DFT results

crystal, space group, case, functional, remark, net spin moment [μB/atom]
tetragonal GaZnCo2Ir2Ti2, P-4m2, -, vdW-DF-C09, -, 0.1
orthorhombic Ni2Sr3O5, Cmmm, -, r²SCAN, -, 0.0
cubic NiBaO3, Pm-3m, -, HSE12s, -, 0.0
tetragonal PtCo2FeN, P4/mmm, -, GGA-PBEsol, -, 1.2
monoclinic GaCuKF6, C2, -, r²SCAN, -, 0.1
tetragonal Co8Cr, I4/mmm, +1.6% strain applied along the [100] axis, GGA-PBEsol, doubtful, 1.0
rhombohedral MoCu2Cl6, R-3, under biaxial strain of +1.5% in the (0001) plane, rev-vdW-DF2, -, 0.2
tetragonal RhRb2CsO4, I-4m2, -2% strain applied along the [001] axis, r²SCAN, -, 0.2
La2Co2O5, Pbam, -, GGA-PBEsol, -, 0.3
Fe2Ir4Ni3, C2/m, -, r²SCAN, not the ground state, 0.8
tetragonal Co2UGe2, I4/mmm, under biaxial strain of +2.4% in the (001) plane, LDA, -, 0.5
rhombohedral TlErS2, R-3m, -, HSE06, -, 0.8